First-principles data

compound  symmetry  functional  remark  result
Bi2 Cu2 La1 O4 Se2  No. 139  r2SCAN+rVV10  -  shear modulus G 37.1 GPa; Young modulus 94.9 GPa; Poisson's ratio σ 0.28; D_calc 7.86 g/cm3; modulus of hydrostatic compression 67.5 GPa; universal elastic anisotropy index 0.53
MgNiPdF6  P42nm  r2SCAN+U  -  mean Bader basin volume V_Bader of Mg 4.6 Å³; mean Bader basin volume V_Bader of Ni 8.9 Å³; mean Bader basin volume V_Bader of Pd 14.6 Å³; mean Bader basin volume V_Bader of F 13.3 Å³
Ge1 La1 Zn1  No. 194  DFT (r2SCAN)  -  optical dielectric constant (real part, 633 nm) 2.0; dielectric loss factor ε″ at 633 nm wavelength 21
Al3 Ca2 Mg1 Pt2  No. 8  DFT (r2SCAN)  -  formation energy -0.86 eV atom⁻¹
Cr1 Cu1 Pt2  No. 123  DFT (r2SCAN)  -  abs. cross section per particle volume (small sphere in water, 400–700 nm) 12 μm²/μm³; abs. cross section per particle volume (small sphere in water, 700–1350 nm) 4.0 μm²/μm³
WCo8  I4/mmm  DFT (r2SCAN)  -  nearest-neighbour spacing d(Co–Co) 2.44 angstrom; closest W–Co contact distance 2.55 angstrom
CoNi9Sb2  P4/mmm  DFT (r2SCAN)  -  total magnetic moment per atom 0.33 μB per atom
Ce1 O5 W1  No. 15  DFT (r2SCAN)  -  calculated Eg^dir (with SOC) 1.47 eV
Cs3 Sn1 Te3  No. 15  r2SCAN+rVV10 shifted to the HSE06 gap  -  refractive index along the b axis at 589 nm 2.62; RI at 589 nm (vibration direction 8° from a) 3.19; n(589 nm) nearly ⊥ ab 3.18
Ba3 O9 Pu1 Zr2  No. 164  r2SCAN+U  -  volume 15.6 Å³/atom
Au2 Ca8 Rh3  No. 65  DFT (r2SCAN)  metallic, and in good metals electrons carry most of the heat  Pugh's ratio B/G 2.46; longitudinal wave speed cL 3.70 km/s; transverse sound velocity 1.90 km/s; Debye velocity 2.13 km/s; characteristic Debye temperature Θ 213 K; κph,min 0.47 W/mK
BiScWO6  P-31c  DFT (r2SCAN)  -  closest W–O contact distance 1.92 angstrom; closest Sc–O contact distance 2.09 angstrom; closest Bi–O contact distance 2.38 angstrom